First-principles data

1. bixbyite In2O3 (Ia-3), N on O's site next to Ti on In's site, charge +1, spin 1/2, on the In site with 6 O at a mean 2.19 Å, about C1 symmetry, nucleus: In with 6 O at 2.11 to 2.27 Å, 4.18 Å from the atom with the most spin: DFT-HSE06 (remark: this charge is never the stable one; the isotropic part lacks core polarization) Fermi contact hyperfine parameter a of ¹¹⁵In -14.9 MHz, ¹¹⁵In anisotropic HF coupling A_aniso (A∥ = A_iso + 2A_aniso) 0.94 MHz